Compound	System	Functional	Remark	Δ(migration barrier) vs r2SCAN, 10 Å from the lowest-energy site [eV]
an extra Li atom in silicon-rich hydrogenated amorphous silicon nitride (SiN:H) with 13% H	charge +1, mean over cells	RPA on r2SCAN's orbitals	not checked against measurements; the glass is a bond-switching model; from 1 of 2 cells	0.02